BaB6 (space group Pm-3m), (110) surface, 6.0 Å film / vdW-DF3-opt1 (remark: doubtful: it includes the strain energy of another functional's geometry) / specific surface energy 2.82 J/m^2
hexagonal NiCrP (space group P$\bar{6}$2m), neutral V$_{\mathrm{P}}$ center (3-fold site), 27-atom cell, chemical potentials of the pure elements / PBEsol / formation enthalpy 3.86 eV
Mo3Cr (space group P4/mmm), (110) surface, 6.5 Å film / LDA (remark: doubtful) / N(E) within ~0.2 eV of E$_{F}$ 0.960 states/eV per atom
orthorhombic SnAgTlFCl$_{5}$ (space group Imm2) / LDA (remark: doubtful: it includes the strain energy of another functional's geometry) / E$_{form}$ -1.13 eV per atom
hexagonal Bi$_{3}$Au$_{3}$Ba (space group P6$_{3}$/m), (0001) surface plane, 4.8 Å slab / PBEsol / average nearest-neighbour interatomic distance 2.877 Å / z$_{max}$ − z$_{min}$ of the slab's atomic positions 3.897 Å / minimum nearest-neighbour distance 2.818 Å
monoclinic NiCdPd$_{10}$ (space group C2/m) / r²SCAN / volume per atom 15.0 A^3/atom
Ti6CN2O3 (space group C2/m) / HSE12 / calculated E$_{g}$ 0.00 eV
antiperovskite Sr$_{3}$GeO (space group Pnma), (001) surface plane, 7.1 Å slab / HSE06 / IP 2.01 eV
monoclinic Sn$_{3}$HgSbAs (space group P2$_{1}$/m) / PBEsol / volume per atom 26.1 A^3/atom
hexagonal Zr$_{2}$Hf$_{3}$Ge$_{3}$ (space group P6$_{3}$/mcm), Ti$_{\mathrm{Zr}}$ center, 1 out of 8 / PBEsol / N(E) within ~0.4 eV of E$_{F}$ 0.515 states/eV per atom
monoclinic Sn$_{3}$VS$_{6}$Se$_{2}$ (space group Cm), neutral Vac$_{\mathrm{Sn}}$ center (next to 4 S and 2 Se), 24-atom host supercell / r2SCAN+D3(BJ)-ATM / net spin magnetic moment per cell 0.000 Bohr magnetons / maximum local spin moment 0.000 Bohr magnetons
rhombohedral TcNa$_{2}$I$_{6}$ (space group R$\bar{3}$), two-dimensional (2D) nanosheet, layer number N = 1 / r²SCAN / WF 5.93 eV